Calculated properties

Calculations on anatase-type TiO2 with Sn occupying 5 of the Ti sites in 8 formula units (one quasi-random cell, stress-free) with LDA (remark: the same calculation in r2SCAN+rVV10 missed its lab check; these methods wrongly put other TiO2 phases below rutile) yield a total-energy difference (this phase minus rutile) of 125.6 meV per formula unit. With HSE06 on r²SCAN+rVV10 geometries, we obtain for TiO2 (α-PbO2 prototype, 8 f.u.) with 1 Sc-for-Ti and 1 Ta-for-Ti substitutions (lowest arrangement found, stress-free) (remark: the same calculation in r2SCAN+rVV10 missed its lab check; these methods wrongly put other TiO2 phases below rutile; the α-PbO2-type cell's phonons weren't tested) a total-energy difference (this phase minus rutile) of -14.8 meV per formula unit.